r2SCAN run on P solute atom at the [001] symmetric tilt Σ5 (310) grain boundary in face-centred cubic Cu, one solute atom per 0.81 nm² (remark: not checked against measurements) finished: free surface segregation energy E_seg (bulk Cu substitutional reference, most stable site on either fracture surface, exothermic negative) = -1.63 eV